Computed values

According to r2SCAN+rVV10, a single molybdenum adatom on Ta(110) whose surface layer is a quarter Cr (remark: this method missed its lab check on metal adatoms; the added element's arrangement is assumed) has an adatom binding energy relative to the free atom (negative = bound) of -5.068 eV.